Computed values

r2SCAN0 gives ordered Sc₀.₅Al₀.₅N (space group C2/m) a computed smallest direct gap of 3.932 eV.
HSE06 hybrid DFT predicts that RbTe (space group P6̄2m) (under an applied pressure of 1 GPa) has a computed smallest direct gap of 1.783 eV and a direction-averaged hole mass m_h (harmonic mean) of 1.201 mₑ.